First-principles data

formula, symmetry, functional, shear modulus [GPa], Young's modulus [GPa]
SnLuLi, F-43m, DFT (r2SCAN), 23, 59
Zr2CI2, P-3m1, r2SCAN+D4, 30, 75
GdMo5O8, P21/c, r2SCAN+U, 57, 146
Os6ReV, P-6m2, DFT (PBEsol), 236, 591
TiMnO4, Pmc2_1, r2SCAN+U, 70, 178
KGeNbO5, Pnma, r2SCAN+rVV10, 43, 110
Ga10ON8, P3m1, DFT (r2SCAN), 74, 193
Au5Ni2BiO12, Cm, r2SCAN+U, 21, 56
InZnMg3AsSe4, R3m, DFT (r2SCAN), 21, 56
PtSiS, P2_13, r2SCAN+D4, 94, 237
MgLiNa2B6C6, Cm, DFT (r2SCAN), 78, 196
Ti2ZnO, P63/mmc, r2SCAN+rVV10, 92, 231
Y2O2Te, I4/mmm, DFT (r2SCAN), 42, 109
Ni6LaCaCsP6, P4/nmm, DFT (r2SCAN), 44, 111
Pt3Ni3CoFe2, C2, DFT (r2SCAN), 81, 215
HgBiBa2O6, Fm-3m, r2SCAN+rVV10, 18, 52
Al2NiMg, Cmcm, DFT (r2SCAN), 51, 129
Zr14Al3Ca2N19, P3m1, DFT (r2SCAN), 155, 380
AlInHfY3Si4, Pm, DFT (r2SCAN), 53, 134
BeZnTe2, P-4m2, DFT (r2SCAN), 32, 80
Sc3TcC4, Immm, DFT (r2SCAN), 129, 317
Zn2Mg4Sr3N6, C2/m, DFT (r2SCAN), 77, 187
AlSeBr, P63mc, r2SCAN+rVV10, 15, 37
AlGaB2O6, C2/c, DFT (r2SCAN), 165, 407
MgCd2Sb2, P-3m1, r2SCAN+rVV10, 17, 46
Mg3VS4, P4/mmm, r2SCAN+rVV10, 60, 147
SnHfGeO6, P4_2nm, DFT (r2SCAN), 114, 294
Cu2AgLiO4, C2/m, r2SCAN+U, 29, 77
HgGe3Si4As2, P-3m1, r2SCAN+rVV10, 25, 64
Zr2ScN3, P-3m1, DFT (r2SCAN), 169, 412
GaZnYCaAs2O2, R3m, r2SCAN+rVV10, 37, 94
GePo7O16, C2/c, DFT (r2SCAN), 49, 114